DFT results

crystal & case & method & remark & log10 uptake rate on Ru(0001) minus log10 uptake rate on HfO2 at 150 °C & log10 uptake rate on Ru(0001) minus log10 uptake rate on HfO2 at 250 °C \\
\hline
bare Ru(0001) vs. a-HfO2 (6.7 OH/nm²) & initial uptake of tetrakis(dimethylamido)hafnium after the inhibitor chlorotrimethylsilane (100 Pa; a layer with a one-molecule gap in each cell wherever it stays), precursor at 10 Pa & transition-state theory on r2SCAN+rVV10 (no better than guessing on published processes) & this method missed its lab check on sticking probabilities; first steps on ideal surfaces, not a film's selectivity; one patch of a glass that a learned potential made; this approach missed its lab check on selectivity; uptake on HfO2 is rough; uptake on Ru(0001) may be too high & 0.0 & 0.0 \\